First-principles data

Bi$_2$Sb$_2$S$_3$Te$_3$, substitutional Ti impurity at the Sb site (6-fold site) in a sheet, 1 in every 4 substituted by GGA-PBE (remark: doubtful) => ionization energy 4.96 eV
orthorhombic Ti$_2$TaVSi$_4$ (Pmmm) by PET-OMat-S (machine-learned potential) => volume 14.6 Å³/atom
trigonal TaMoN$_2$ (P$\bar{3}$m1), (10$\bar{1}$0) surface, t$_{film}$ = 5.0 Å by GGA-PBE => mean distance to the nearest neighbour 2.121 Å, distance between the film's outermost nuclei 3.775 Å, shortest distance between two atoms 2.107 Å
hexagonal Ba$_5$Al$_5$Pb (P$\bar{6}$m2), neutral Pb self-interstitial, 33-atom supercell by GGA-PBE => density of states within about 0.4 eV of the Fermi level 0.473 states/eV per atom
monoclinic Ga$_3$Al$_4$As$_4$Sb$_3$ (Cm), substitutional Sn impurity at the Al site (site 3 of 4), 1 in every 12 substituted by GGA-PBEsol => lattice constant a 7.228 Å, lattice constant b 4.174 Å, lattice constant c 23.93 Å, mean distance from the doped site to its 4 nearest neighbours 2.755 Å, change in volume per atom 1.396 %
orthorhombic PtPdGe$_2$ (Pmc2$_1$), (010) surface, t$_{film}$ = 18.4 Å by GGA-PBEsol => mean distance to the nearest neighbour 2.470 Å, distance between the film's outermost nuclei 17.12 Å, shortest distance between two atoms 2.431 Å
orthorhombic RuNiGe$_2$ (Pmn2$_1$), (010) surface, t$_{film}$ = 11.2 Å by GGA-PBEsol => surface energy 2.53 J/m2
orthorhombic Ag$_3$TaS$_2$Te$_2$ (Cmm2) by PET-OMat-S (machine-learned potential) => formation energy -0.40 eV/atom
B2 CoFe (Pm-3m) by GGA-PBE => largest spin moment on one atom 2.833 μB; vs experimental value: ordered moment = 3.05 μB (ordered CsCl type, for Fe, approximate)
trigonal Sn$_3$Si$_5$Ge$_4$ (P31m) by r2SCAN meta-GGA => density 4.457 g/cm³, mean distance to the nearest neighbour 2.470 Å, lattice constant a 7.071 Å, lattice constant c 6.772 Å, mean distance from Ge to its 4 nearest neighbours 2.486 Å, mean distance from Si to its 4 nearest neighbours 2.508 Å
rhombohedral Mg$_2$LaTaO$_6$ (R$\bar{3}$), (11$\bar{2}$0) surface, t$_{film}$ = 11.1 Å by GGA-PBEsol => electron affinity 2.00 eV
NaSbSeTe (R3m), (11-20) surface, 8.4 Å film by PBE+D3(BJ) => ionization energy 4.47 eV
monoclinic In$_2$Ga$_2$As$_3$P (Pm) by GGA-PBE => calculated band gap 0.00 eV
orthorhombic Bi$_2$Se$_2$S (Pnma) by GGA-PBEsol => highest zone-centre vibration of the computed cell 246.6 cm⁻¹
tetragonal HfO$_2$, (100) surface, t$_{film}$ = 9.0 Å by revPBE => electron affinity 1.52 eV; vs experimental value: HfO2 (phase not stated): electron affinity = 2.7 eV
rhombohedral Zr$_2$NC (R$\bar{3}$m), (11$\bar{2}$0) surface, t$_{film}$ = 8.2 Å by MACE-MPA-0 (machine-learned potential) => surface energy 2.87 J/m2